DFT results

Crystal & Space group & Theory & Incompressibility [GPa] \\
\hline
Li3Sr2CuSi2O8 & P21212 & r2SCAN meta-GGA & 96 \\
Mg2PN3 & Cmc21 & r2SCAN+rVV10 & 164 \\
PtZn3 & P63/mmc & r2SCAN meta-GGA & 146 \\
Sc3ZrN4 & Pm-3m & r2SCAN meta-GGA & 229 \\
Cs11Sb3O13 & Pm & r2SCAN meta-GGA & 16 \\
CsCuS & Pnma & r2SCAN+rVV10 & 32 \\
ScWO4 & Cmmm & r2SCAN+U & 218 \\
OsRh31Ge16 & Pm & r2SCAN meta-GGA & 210 \\
Ni2Pt7Zn7Ga2 & Cmmm & r2SCAN meta-GGA & 191 \\
Ba2Hf6N9 & P-31m & r2SCAN meta-GGA & 157 \\
CuInSi2P4 & I-4 & r2SCAN meta-GGA & 95 \\
Zn2Ti3O8 & Pc & r2SCAN meta-GGA & 179 \\